Relaxed structures from a DFT study of C on Si's site at the Si core of the basal 90° Shockley partial in SiC (P63mc)

They can include metastable forms and reference structures, such as a clean host or a free molecule. Learned potentials proposed many of the starting structures, and made any amorphous part.

The defect in the dipole's cell (C449Si447, charge +2), relaxed in r2SCAN:
896
Lattice="19.5527 -20.1928 -1.5565 17.7566 20.1928 1.5522 0 0 12.3107" pbc="T T T"
Si 8.972 -2.386 -0.185
C 8.888 -5.505 -0.063
C 17.564 -17.962 -0.023
Si 19.365 -17.34 -0.015
C 19.45 -15.449 -0.014
Si 15.944 -14.786 -0.015
Si 21.242 -14.824 -0.013
C 15.97 -12.901 -0.014
C 21.282 -12.922 -0.014
Si 14.21 -12.266 -0.014
Si 19.512 -12.287 -0.013
Si 24.852 -12.314 -0.02
C 14.205 -10.397 -0.014
C 19.52 -10.395 -0.011
C 24.865 -10.4 -0.013
Si 12.43 -9.785 -0.015
Si 17.743 -9.764 -0.011
Si 23.084 -9.76 -0.011
Si 28.432 -9.765 -0.016
C 12.411 -7.915 -0.019
C 17.721 -7.871 -0.009
C 23.077 -7.845 -0.007
C 28.438 -7.83 -0.009
Si 8.882 -7.352 -0.035
Si 14.171 -7.28 -0.011
Si 19.49 -7.243 -0.007
Si 24.858 -7.206 -0.007
Si 30.229 -7.205 -0.016
C 14.13 -5.404 -0.007
C 19.439 -5.351 -0.003
C 24.834 -5.285 -0.002
C 30.246 -5.276 -0.021
Si 10.643 -4.886 -0.018
Si 5.405 -4.813 -0.022
Si 15.874 -4.747 -0.003
Si 21.202 -4.712 -0.003
Si 32.066 -4.681 -0.015
Si 26.623 -4.627 0.007
C 10.652 -3.055 -0.007
C 5.485 -2.927 -0.019
C 15.777 -2.856 0.006
C 21.096 -2.813 0
C 32.126 -2.761 -0.023
C 26.581 -2.665 0.037
Si 13.989 -2.253 0.007
Si 3.784 -2.239 0.009
Si 19.272 -2.203 0.003
Si 24.696 -2.154 0.015
Si 30.332 -2.106 -0.046
C 13.791 -0.366 0.032
C 19.081 -0.315 0.008
C 24.48 -0.252 -0.013
C 35.991 -0.301 -0.012
C 4.047 -0.346 0.069
Si 5.928 0.242 0.122
Si 11.993 0.229 0.074
Si 27.509 0.578 0.089
Si 9.406 0.204 1.203
C 8.069 -3.028 1.363
C 8.969 2.095 1.413
C 20.221 -17.98 1.527
Si 22.035 -17.363 1.533
C 22.116 -15.467 1.527
C 16.802 -15.43 1.522
Si 23.919 -14.853 1.521
Si 18.584 -14.806 1.524
C 13.328 -12.877 1.525
C 18.622 -12.911 1.525
C 23.952 -12.941 1.521
Si 16.858 -12.277 1.525
Si 22.178 -12.298 1.525
C 11.549 -10.409 1.525
C 16.86 -10.395 1.526
C 22.19 -10.395 1.527
C 27.539 -10.409 1.523
Si 9.772 -9.807 1.523
Si 15.085 -9.771 1.526
Si 20.408 -9.763 1.529
Si 25.759 -9.76 1.526
C 9.764 -7.944 1.511
C 15.063 -7.89 1.526
C 20.392 -7.862 1.532
C 25.759 -7.833 1.531
Si 11.528 -7.323 1.526
Si 16.824 -7.255 1.53
Si 22.167 -7.231 1.533
Si 27.543 -7.191 1.532
C 6.254 -5.457 1.515
C 11.508 -5.463 1.53
C 16.774 -5.37 1.535
C 22.122 -5.331 1.536
C 27.543 -5.258 1.541
Si 8.027 -4.877 1.457
Si 13.241 -4.785 1.532
Si 18.527 -4.728 1.537
Si 23.894 -4.688 1.537
Si 29.361 -4.646 1.529
C 2.879 -2.871 1.54
C 13.169 -2.895 1.545
C 18.419 -2.833 1.541
C 23.797 -2.78 1.538
C 29.398 -2.719 1.524
Si 6.369 -2.359 1.526
Si 11.395 -2.31 1.528
Si 16.613 -2.217 1.547
Si 21.953 -2.188 1.539
Si 33.093 -2.169 1.517
C 1.331 -0.317 1.547
C 21.751 -0.295 1.534
C 33.312 -0.272 1.478
Si 19.915 0.329 1.543
Si 35.14 0.342 1.511
Si 29.916 0.47 1.492
C 3.347 2.193 1.548
C 19.748 2.219 1.548
C 30.07 2.323 1.544
Si 5.18 2.795 1.543
Si 10.755 2.757 1.517
Si 31.867 2.916 1.535
C 5.247 4.696 1.535
C 10.69 4.66 1.532
C 16.075 4.712 1.546
C 21.411 4.746 1.549
C 31.92 4.79 1.537
Si 7.056 5.306 1.508
Si 12.472 5.316 1.541
Si 17.842 5.356 1.547
Si 28.435 5.467 1.545
C 7.077 7.229 1.527
C 12.445 7.228 1.542
C 17.802 7.25 1.546
C 23.128 7.273 1.547
C 28.429 7.322 1.539
Si 10.655 7.853 1.538
Si 16.014 7.871 1.545
Si 21.346 7.886 1.546
Si 26.655 7.916 1.544
C 10.657 9.774 1.541
C 16.007 9.766 1.544
C 21.332 9.761 1.543
C 26.644 9.772 1.537
Si 14.228 10.404 1.543
Si 19.559 10.396 1.544
Si 24.868 10.383 1.54
C 24.865 12.248 1.535
C 14.247 12.314 1.545
C 19.57 12.286 1.544
Si 16.037 12.932 1.545
Si 21.346 12.898 1.542
C 16.087 14.828 1.546
C 21.385 14.78 1.542
Si 17.885 15.451 1.547
Si 16.243 17.996 1.547
Si 27.58 -2.12 1.586
C 11.157 -0.42 1.595
C 16.405 -0.331 1.563
Si 3.145 0.302 1.565
Si 14.576 0.286 1.587
Si 24.984 0.519 1.558
C 14.391 2.178 1.553
C 24.971 2.328 1.566
Si 16.161 2.822 1.55
Si 21.484 2.87 1.551
Si 26.705 2.982 1.617
C 26.678 4.825 1.564
Si 23.158 5.399 1.553
C 17.991 17.348 1.552
C 27.816 -0.211 1.692
C 6.742 -0.524 1.758
C 8.275 -0.527 2.471
Si 8.806 -2.357 2.906
Si 8.881 -7.339 3.045
C 8.877 -5.48 3.02
C 30.743 -0.241 2.972
Si 32.529 0.373 3.029
Si 7.942 2.718 2.972
C 7.954 4.641 3.026
C 17.562 -17.963 3.057
Si 19.361 -17.34 3.064
C 19.448 -15.448 3.063
Si 15.951 -14.777 3.063
Si 21.24 -14.823 3.064
C 15.976 -12.895 3.065
C 21.28 -12.921 3.064
Si 14.212 -12.269 3.066
Si 19.511 -12.287 3.065
Si 24.854 -12.315 3.058
C 14.207 -10.401 3.066
C 19.52 -10.395 3.067
C 24.866 -10.401 3.064
Si 12.433 -9.791 3.064
Si 17.742 -9.765 3.067
Si 23.083 -9.761 3.067
Si 28.431 -9.762 3.064
C 12.418 -7.925 3.06
C 17.72 -7.872 3.069
C 23.074 -7.848 3.071
C 28.436 -7.826 3.072
Si 14.173 -7.281 3.064
Si 19.489 -7.243 3.071
Si 24.854 -7.209 3.072
Si 30.228 -7.204 3.071
C 14.134 -5.404 3.066
C 19.438 -5.351 3.075
C 24.826 -5.294 3.076
C 30.247 -5.276 3.075
Si 5.406 -4.818 3.064
Si 10.616 -4.83 3.05
Si 15.874 -4.745 3.074
Si 21.201 -4.713 3.076
Si 32.075 -4.693 3.069
Si 26.611 -4.636 3.081
C 5.49 -2.941 3.072
C 10.574 -2.936 3.058
C 15.775 -2.852 3.083
C 21.093 -2.815 3.077
C 32.151 -2.79 3.068
C 26.554 -2.699 3.088
Si 3.779 -2.248 3.079
Si 13.981 -2.247 3.089
Si 19.269 -2.202 3.08
Si 24.677 -2.16 3.073
Si 30.378 -2.118 3.057
C 3.965 -0.351 3.108
C 13.707 -0.365 3.144
C 19.071 -0.315 3.077
C 24.41 -0.266 3.075
C 35.972 -0.299 3.064
Si 5.762 0.239 3.146
Si 0.49 0.322 3.087
Si 17.258 0.312 3.089
Si 22.532 0.363 3.087
C 6.066 2.13 3.066
C 11.667 2.12 3.088
C 17.084 2.204 3.086
C 22.376 2.243 3.092
C 32.695 2.26 3.064
Si 13.458 2.783 3.093
Si 18.835 2.844 3.085
Si 24.092 2.922 3.131
Si 34.481 2.876 3.069
Si 29.283 3.022 3.1
C 13.382 4.682 3.083
C 18.751 4.729 3.084
C 24.048 4.783 3.098
C 29.304 4.86 3.08
Si 9.76 5.278 3.066
Si 15.16 5.336 3.085
Si 20.507 5.374 3.087
Si 25.794 5.44 3.107
Si 31.076 5.449 3.079
C 9.759 7.208 3.075
C 15.125 7.24 3.084
C 20.47 7.259 3.084
C 25.777 7.301 3.087
Si 7.978 7.86 3.07
Si 13.334 7.861 3.083
Si 18.686 7.879 3.084
Si 24 7.901 3.085
Si 29.314 7.926 3.081
C 13.331 9.77 3.083
C 18.674 9.765 3.083
C 23.986 9.764 3.08
Si 11.552 10.419 3.081
Si 16.898 10.4 3.083
Si 22.212 10.389 3.082
C 11.563 12.348 3.083
C 16.916 12.3 3.083
C 22.216 12.268 3.08
Si 18.698 12.918 3.083
Si 23.989 12.868 3.074
Si 13.362 12.955 3.081
C 18.747 14.809 3.085
C 13.398 14.862 3.08
Si 20.534 15.427 3.083
Si 15.212 15.471 3.083
C 15.304 17.374 3.082
Si 18.902 17.979 3.092
Si 11.824 0.22 3.19
C 27.539 2.39 3.161
Si 27.832 0.587 3.471
Si 8.338 0.213 4.294
C 8.055 -3.007 4.496
Si 29.94 0.544 4.465
C 8.796 2.081 4.503
C 20.22 -17.978 4.602
Si 22.033 -17.36 4.607
C 22.115 -15.465 4.601
C 16.801 -15.433 4.601
Si 23.918 -14.851 4.596
Si 18.584 -14.808 4.604
C 13.324 -12.886 4.603
C 18.622 -12.912 4.604
C 23.952 -12.94 4.597
Si 16.858 -12.277 4.605
Si 22.178 -12.297 4.602
C 11.55 -10.409 4.602
C 16.86 -10.395 4.606
C 22.19 -10.395 4.605
C 27.538 -10.41 4.599
Si 9.774 -9.807 4.598
Si 15.085 -9.77 4.604
Si 20.409 -9.763 4.606
Si 25.759 -9.759 4.604
C 9.765 -7.946 4.584
C 15.063 -7.888 4.605
C 20.392 -7.861 4.61
C 25.758 -7.831 4.61
Si 11.528 -7.32 4.589
Si 16.824 -7.254 4.608
Si 22.167 -7.229 4.611
Si 27.539 -7.184 4.615
C 6.255 -5.463 4.597
C 11.507 -5.457 4.583
C 16.774 -5.369 4.612
C 22.124 -5.328 4.615
C 27.527 -5.242 4.629
Si 8.018 -4.867 4.556
Si 13.248 -4.796 4.606
Si 18.527 -4.727 4.615
Si 23.899 -4.682 4.619
Si 29.33 -4.61 4.606
C 2.881 -2.865 4.619
C 13.184 -2.916 4.617
C 18.42 -2.832 4.62
C 23.807 -2.776 4.62
C 29.32 -2.629 4.599
Si 11.415 -2.363 4.628
Si 6.372 -2.299 4.608
Si 16.615 -2.216 4.622
Si 21.949 -2.184 4.619
Si 33.105 -2.174 4.6
C 1.344 -0.317 4.635
C 16.42 -0.33 4.629
C 21.7 -0.299 4.606
C 33.312 -0.277 4.588
Si 14.603 0.288 4.644
Si 19.894 0.328 4.617
Si 35.135 0.341 4.606
C 3.361 2.188 4.632
C 14.407 2.181 4.626
C 19.733 2.219 4.624
C 30.137 2.386 4.612
Si 10.686 2.684 4.6
Si 5.199 2.78 4.626
Si 16.169 2.825 4.626
Si 21.469 2.868 4.631
Si 31.891 2.943 4.611
C 10.657 4.619 4.612
C 5.254 4.686 4.615
C 16.079 4.714 4.623
C 21.405 4.748 4.626
C 31.939 4.81 4.613
Si 7.063 5.292 4.588
Si 12.455 5.295 4.618
Si 17.845 5.357 4.624
Si 23.15 5.411 4.631
Si 28.432 5.457 4.632
C 7.08 7.221 4.604
C 12.437 7.217 4.619
C 17.804 7.251 4.623
C 23.124 7.282 4.623
C 28.43 7.317 4.621
Si 10.653 7.854 4.615
Si 16.016 7.871 4.622
Si 21.344 7.889 4.623
Si 26.655 7.912 4.627
C 10.656 9.776 4.618
C 16.007 9.767 4.621
C 21.33 9.763 4.621
C 26.643 9.769 4.616
Si 14.229 10.406 4.62
Si 19.558 10.396 4.622
Si 24.869 10.384 4.618
C 14.246 12.317 4.62
C 19.569 12.286 4.621
C 24.866 12.252 4.612
Si 16.037 12.933 4.621
Si 21.345 12.897 4.62
C 16.085 14.83 4.621
C 21.384 14.778 4.62
Si 17.884 15.452 4.623
C 17.988 17.352 4.628
Si 16.237 17.997 4.623
Si 27.382 -2.075 4.684
C 6.59 -0.403 4.687
Si 3.171 0.297 4.664
Si 25.126 0.385 4.667
C 24.972 2.276 4.653
Si 26.677 2.98 4.694
C 26.671 4.83 4.652
C 11.028 -0.533 4.839
C 26.899 -0.237 4.839
C 9.484 -0.554 5.513
Si 8.973 -2.386 5.971
C 17.569 -17.964 6.135
Si 19.366 -17.341 6.142
C 19.451 -15.449 6.142
Si 15.943 -14.789 6.139
Si 21.242 -14.824 6.142
C 15.97 -12.902 6.141
C 21.282 -12.922 6.142
Si 14.208 -12.27 6.141
Si 19.512 -12.287 6.142
Si 24.852 -12.314 6.136
C 14.205 -10.399 6.142
C 19.52 -10.396 6.144
C 24.865 -10.4 6.142
Si 12.43 -9.786 6.14
Si 17.743 -9.764 6.144
Si 23.083 -9.759 6.145
Si 28.432 -9.765 6.139
C 12.412 -7.914 6.136
C 17.721 -7.871 6.147
C 23.075 -7.845 6.149
C 28.439 -7.832 6.146
Si 8.882 -7.352 6.12
Si 14.171 -7.279 6.144
Si 19.489 -7.242 6.149
Si 30.23 -7.206 6.137
C 8.888 -5.504 6.092
C 14.131 -5.403 6.149
C 30.25 -5.282 6.132
Si 10.643 -4.886 6.137
Si 5.405 -4.812 6.134
Si 32.072 -4.688 6.14
C 10.652 -3.055 6.148
C 5.484 -2.926 6.136
C 32.143 -2.778 6.133
Si 30.357 -2.108 6.12
C 24.237 -0.269 6.141
C 35.985 -0.301 6.14
C 30.588 -0.213 6.072
Si 32.47 0.379 6.119
C 11.695 2.122 6.144
C 32.691 2.259 6.145
Si 7.953 2.721 6.091
C 7.958 4.644 6.126
Si 9.76 5.281 6.145
Si 7.978 7.86 6.146
Si 24.857 -7.204 6.151
C 19.437 -5.35 6.153
C 24.829 -5.286 6.16
Si 15.875 -4.746 6.153
Si 21.2 -4.711 6.155
Si 26.616 -4.618 6.195
C 15.78 -2.855 6.162
C 21.09 -2.813 6.159
Si 13.991 -2.253 6.162
Si 3.783 -2.239 6.164
Si 19.268 -2.2 6.161
Si 24.645 -2.126 6.187
C 13.794 -0.365 6.188
C 4.045 -0.346 6.223
C 19.069 -0.313 6.168
Si 11.995 0.229 6.229
Si 0.485 0.324 6.161
Si 17.249 0.312 6.175
Si 22.494 0.35 6.155
C 6.096 2.139 6.183
C 17.079 2.204 6.169
C 22.356 2.242 6.164
C 27.529 2.345 6.229
Si 13.471 2.795 6.157
Si 18.832 2.842 6.168
Si 24.071 2.933 6.172
Si 34.479 2.872 6.151
Si 29.277 2.954 6.171
C 13.387 4.688 6.158
C 18.75 4.727 6.164
C 24.038 4.795 6.166
C 29.298 4.821 6.163
Si 15.164 5.339 6.16
Si 20.506 5.374 6.166
Si 25.792 5.429 6.191
Si 31.068 5.433 6.155
C 9.759 7.211 6.152
C 15.127 7.241 6.16
C 20.469 7.259 6.163
C 25.777 7.296 6.172
Si 13.335 7.86 6.157
Si 18.685 7.879 6.162
Si 23.999 7.899 6.165
Si 29.314 7.925 6.158
C 13.333 9.768 6.157
C 18.673 9.765 6.161
C 23.986 9.764 6.157
Si 11.554 10.415 6.157
Si 16.898 10.4 6.16
Si 22.212 10.389 6.159
C 11.568 12.339 6.159
C 16.915 12.3 6.16
C 22.216 12.267 6.158
Si 18.697 12.919 6.16
Si 23.99 12.865 6.153
Si 13.364 12.951 6.161
C 18.747 14.81 6.161
C 13.405 14.855 6.161
Si 20.534 15.43 6.162
Si 15.215 15.469 6.162
C 15.312 17.37 6.162
Si 18.903 17.98 6.171
C 26.564 -2.667 6.263
Si 5.928 0.242 6.277
Si 27.19 0.541 6.59
Si 9.406 0.204 7.358
C 8.069 -3.028 7.518
Si 8.027 -4.877 7.612
C 33.329 -0.278 7.649
Si 25.09 0.527 7.583
C 8.97 2.095 7.569
C 20.223 -17.98 7.684
Si 22.036 -17.363 7.689
C 22.116 -15.467 7.683
C 16.803 -15.431 7.677
Si 23.919 -14.853 7.676
Si 18.585 -14.806 7.679
C 13.325 -12.883 7.679
C 18.622 -12.911 7.681
C 23.952 -12.941 7.676
Si 16.858 -12.278 7.68
Si 22.178 -12.297 7.68
C 11.55 -10.409 7.679
C 16.86 -10.396 7.682
C 22.19 -10.395 7.683
C 27.539 -10.41 7.678
Si 9.773 -9.805 7.678
Si 15.085 -9.772 7.681
Si 20.408 -9.763 7.684
Si 25.76 -9.76 7.681
C 9.764 -7.943 7.666
C 15.063 -7.891 7.682
C 20.391 -7.862 7.687
C 25.761 -7.834 7.687
Si 11.529 -7.322 7.681
Si 16.824 -7.255 7.686
Si 22.166 -7.23 7.688
Si 27.547 -7.195 7.689
C 6.254 -5.457 7.671
C 11.509 -5.463 7.685
C 16.774 -5.369 7.691
C 22.119 -5.332 7.694
C 27.553 -5.269 7.702
Si 13.241 -4.785 7.687
Si 18.527 -4.726 7.693
Si 23.89 -4.683 7.697
Si 29.372 -4.65 7.682
C 2.879 -2.871 7.695
C 13.169 -2.895 7.7
C 18.42 -2.831 7.701
C 23.78 -2.785 7.708
C 29.435 -2.739 7.682
Si 6.368 -2.359 7.681
Si 11.396 -2.31 7.683
Si 16.614 -2.216 7.705
Si 21.943 -2.18 7.703
Si 33.105 -2.173 7.674
C 1.329 -0.316 7.701
C 16.408 -0.33 7.725
C 21.71 -0.295 7.711
Si 3.144 0.302 7.72
Si 14.578 0.286 7.745
Si 19.906 0.328 7.712
Si 35.144 0.34 7.673
Si 29.901 0.416 7.686
C 3.347 2.193 7.704
C 14.391 2.178 7.71
C 19.737 2.219 7.707
C 30.095 2.297 7.701
C 24.922 2.375 7.717
Si 5.179 2.795 7.698
Si 10.755 2.757 7.672
Si 16.161 2.822 7.707
Si 21.475 2.866 7.706
Si 31.864 2.905 7.688
C 5.247 4.696 7.69
C 10.69 4.66 7.687
C 16.075 4.712 7.702
C 21.405 4.746 7.707
C 26.683 4.807 7.744
C 31.923 4.784 7.691
Si 7.056 5.306 7.664
Si 12.472 5.316 7.697
Si 17.843 5.356 7.703
Si 23.15 5.406 7.71
Si 28.431 5.458 7.697
C 7.077 7.229 7.682
C 12.446 7.227 7.697
C 17.803 7.25 7.701
C 23.123 7.279 7.704
C 28.428 7.319 7.694
Si 10.655 7.853 7.693
Si 16.015 7.871 7.7
Si 21.344 7.888 7.702
Si 26.655 7.917 7.703
C 10.658 9.774 7.696
C 16.007 9.766 7.699
C 21.33 9.763 7.699
C 26.645 9.774 7.693
Si 14.229 10.403 7.698
Si 19.558 10.397 7.699
Si 24.868 10.382 7.695
C 24.865 12.248 7.69
C 14.247 12.313 7.699
C 19.57 12.287 7.699
Si 16.037 12.931 7.699
Si 21.345 12.898 7.697
C 16.087 14.827 7.7
C 21.385 14.78 7.697
Si 17.885 15.451 7.702
C 17.99 17.348 7.706
Si 16.242 17.995 7.701
Si 27.657 -2.052 7.805
C 11.158 -0.42 7.75
Si 26.685 2.938 7.776
C 6.741 -0.523 7.913
C 28.145 -0.147 8.091
C 8.275 -0.527 8.626
Si 8.805 -2.357 9.061
Si 7.942 2.718 9.127
C 17.564 -17.962 9.215
Si 19.363 -17.34 9.22
C 19.448 -15.448 9.219
Si 15.949 -14.779 9.215
Si 21.24 -14.823 9.219
C 15.974 -12.897 9.219
C 21.28 -12.921 9.219
Si 14.211 -12.27 9.218
Si 19.511 -12.287 9.22
Si 24.855 -12.316 9.213
C 14.207 -10.401 9.22
C 19.52 -10.395 9.223
C 24.866 -10.401 9.22
Si 12.433 -9.791 9.218
Si 17.742 -9.765 9.222
Si 23.084 -9.76 9.222
Si 28.433 -9.765 9.219
C 12.418 -7.925 9.215
C 17.72 -7.872 9.225
C 23.076 -7.847 9.226
C 28.44 -7.833 9.227
Si 8.881 -7.339 9.201
Si 14.173 -7.281 9.219
Si 19.489 -7.243 9.226
Si 24.857 -7.207 9.226
Si 30.232 -7.209 9.225
C 8.877 -5.48 9.175
C 14.133 -5.405 9.222
C 19.437 -5.351 9.232
C 24.831 -5.29 9.23
C 30.256 -5.285 9.229
Si 5.406 -4.818 9.22
Si 10.616 -4.83 9.206
Si 15.874 -4.745 9.23
Si 21.2 -4.712 9.233
Si 32.081 -4.696 9.223
Si 26.62 -4.632 9.228
C 5.49 -2.941 9.228
C 10.574 -2.936 9.213
C 15.774 -2.852 9.239
C 21.091 -2.815 9.243
C 32.17 -2.797 9.225
C 26.569 -2.695 9.236
Si 3.779 -2.248 9.234
Si 13.981 -2.247 9.245
Si 19.271 -2.202 9.243
Si 24.691 -2.133 9.211
Si 30.408 -2.115 9.21
C 35.979 -0.3 9.225
C 24.447 -0.245 9.18
C 30.784 -0.245 9.165
Si 0.493 0.322 9.244
Si 22.585 0.361 9.22
Si 32.542 0.369 9.202
C 6.065 2.13 9.222
C 11.667 2.12 9.244
C 17.084 2.204 9.246
C 22.373 2.243 9.248
C 32.703 2.258 9.222
Si 13.458 2.783 9.249
Si 18.836 2.843 9.244
Si 34.483 2.875 9.225
Si 29.278 2.998 9.221
C 7.954 4.641 9.181
C 13.382 4.681 9.238
C 18.751 4.728 9.243
C 29.297 4.844 9.228
Si 9.76 5.278 9.221
Si 15.161 5.336 9.241
Si 20.506 5.374 9.244
Si 31.072 5.439 9.227
C 9.759 7.208 9.231
C 15.125 7.239 9.239
C 20.469 7.26 9.242
C 25.776 7.303 9.244
Si 7.978 7.859 9.225
Si 13.335 7.861 9.238
Si 18.685 7.879 9.24
Si 23.998 7.902 9.242
Si 29.313 7.925 9.232
C 13.332 9.769 9.238
C 18.673 9.765 9.238
C 23.985 9.765 9.236
Si 11.553 10.418 9.235
Si 16.898 10.4 9.238
Si 22.212 10.39 9.237
C 11.565 12.345 9.237
C 16.915 12.3 9.238
C 22.216 12.268 9.235
Si 18.697 12.919 9.238
Si 23.989 12.868 9.229
Si 13.363 12.952 9.236
C 18.747 14.809 9.24
C 13.403 14.856 9.235
Si 20.534 15.427 9.239
Si 15.215 15.468 9.238
C 15.313 17.369 9.238
Si 18.901 17.979 9.246
C 3.965 -0.35 9.262
C 13.707 -0.365 9.3
C 19.078 -0.316 9.251
Si 5.762 0.239 9.3
Si 11.823 0.22 9.345
Si 17.262 0.312 9.255
C 27.587 2.197 9.321
Si 24.08 2.937 9.254
C 24.041 4.798 9.259
Si 25.792 5.441 9.256
C 27.96 0.626 9.55
Si 8.338 0.213 10.449
Si 29.856 0.575 10.505
C 9.765 -7.945 10.739
Si 11.527 -7.32 10.745
C 11.507 -5.457 10.738
Si 8.018 -4.867 10.711
C 8.055 -3.007 10.652
C 29.336 -2.645 10.736
C 27.12 -0.131 10.711
Si 25.24 0.424 10.706
C 8.796 2.081 10.658
C 30.119 2.384 10.75
Si 7.063 5.292 10.743
C 20.221 -17.978 10.758
Si 22.034 -17.36 10.763
C 22.115 -15.465 10.757
C 16.799 -15.431 10.756
Si 23.918 -14.851 10.751
Si 18.583 -14.807 10.758
C 13.325 -12.882 10.758
C 18.621 -12.912 10.759
C 23.952 -12.94 10.752
Si 16.858 -12.277 10.759
Si 22.178 -12.297 10.757
C 11.55 -10.409 10.757
C 16.859 -10.396 10.761
C 22.19 -10.395 10.761
C 27.539 -10.41 10.755
Si 9.773 -9.806 10.753
Si 15.085 -9.77 10.759
Si 20.409 -9.762 10.761
Si 25.76 -9.76 10.759
C 15.062 -7.888 10.76
C 20.394 -7.86 10.765
C 25.76 -7.833 10.764
Si 16.824 -7.255 10.763
Si 22.17 -7.228 10.765
Si 27.543 -7.19 10.765
C 6.255 -5.463 10.752
C 16.773 -5.37 10.768
C 22.128 -5.325 10.77
C 27.535 -5.252 10.772
Si 13.247 -4.796 10.761
Si 18.526 -4.728 10.771
Si 23.904 -4.677 10.768
Si 29.336 -4.618 10.753
C 2.882 -2.865 10.775
C 13.183 -2.917 10.772
C 18.417 -2.834 10.778
C 23.824 -2.763 10.772
Si 11.414 -2.363 10.783
Si 6.372 -2.299 10.764
Si 16.614 -2.218 10.779
Si 21.967 -2.187 10.774
Si 33.11 -2.171 10.757
Si 27.44 -2.056 10.767
C 6.59 -0.403 10.842
C 1.347 -0.317 10.792
C 16.418 -0.331 10.788
C 21.772 -0.297 10.771
C 33.33 -0.277 10.754
Si 3.173 0.297 10.82
Si 14.602 0.288 10.801
Si 19.924 0.33 10.781
Si 35.145 0.342 10.767
C 3.362 2.188 10.787
C 14.407 2.181 10.783
C 19.744 2.218 10.785
C 24.993 2.29 10.778
Si 10.685 2.684 10.756
Si 5.2 2.78 10.782
Si 16.169 2.825 10.782
Si 21.479 2.867 10.78
Si 31.884 2.938 10.752
Si 26.707 2.956 10.782
C 10.657 4.619 10.767
C 5.254 4.686 10.77
C 16.079 4.714 10.779
C 21.407 4.746 10.785
C 26.687 4.811 10.783
C 31.933 4.806 10.766
Si 12.455 5.295 10.774
Si 17.845 5.357 10.78
Si 23.15 5.412 10.786
Si 28.436 5.459 10.77
C 7.08 7.221 10.76
C 12.438 7.216 10.774
C 17.804 7.251 10.779
C 23.123 7.282 10.783
C 28.43 7.318 10.773
Si 10.653 7.853 10.77
Si 16.015 7.871 10.777
Si 21.343 7.889 10.78
Si 26.656 7.917 10.777
C 10.658 9.774 10.774
C 16.007 9.767 10.777
C 21.33 9.764 10.776
C 26.644 9.772 10.77
Si 14.229 10.406 10.776
Si 19.557 10.396 10.777
Si 24.869 10.385 10.772
C 14.246 12.316 10.777
C 19.569 12.286 10.777
C 24.866 12.253 10.767
Si 16.037 12.932 10.777
Si 21.345 12.897 10.775
C 16.086 14.829 10.778
C 21.384 14.778 10.776
Si 17.885 15.452 10.78
C 17.99 17.351 10.785
Si 16.24 17.996 10.78
C 11.027 -0.534 10.994
C 9.483 -0.554 11.669
C 30.498 -0.192 12.178
Si 7.953 2.721 12.246
Si 0.489 0.323 12.318
Si 17.253 0.312 12.328
Si 22.561 0.373 12.308
Si 32.466 0.395 12.252
C 6.096 2.139 12.338
C 11.694 2.122 12.299
C 17.083 2.203 12.324
C 22.388 2.246 12.321
C 32.678 2.267 12.297
Si 13.47 2.795 12.312
Si 18.836 2.842 12.322
Si 24.104 2.925 12.301
Si 34.477 2.875 12.304
Si 29.301 2.994 12.304
C 7.958 4.644 12.281
C 13.386 4.688 12.314
C 18.751 4.727 12.32
C 24.053 4.783 12.322
C 29.301 4.839 12.313
Si 9.76 5.281 12.301
Si 15.163 5.339 12.315
Si 20.507 5.373 12.321
Si 25.801 5.431 12.324
Si 31.075 5.442 12.307
C 9.76 7.21 12.308
C 15.126 7.241 12.315
C 20.469 7.259 12.319
C 25.78 7.295 12.317
Si 7.978 7.859 12.302
Si 13.335 7.86 12.312
Si 18.685 7.879 12.318
Si 24.001 7.9 12.318
Si 29.314 7.927 12.311
C 13.333 9.768 12.313
C 18.673 9.765 12.316
C 23.987 9.763 12.313
Si 11.554 10.415 12.314
Si 16.898 10.4 12.316
Si 22.213 10.388 12.314
C 11.569 12.339 12.317
C 16.915 12.3 12.316
C 22.217 12.267 12.313
Si 18.698 12.919 12.316
Si 23.99 12.866 12.308
Si 13.364 12.952 12.318
C 18.747 14.81 12.317
C 13.405 14.857 12.321
Si 20.535 15.43 12.317
Si 15.216 15.469 12.318
C 15.315 17.37 12.321
Si 18.904 17.98 12.327
C 27.541 2.37 12.361
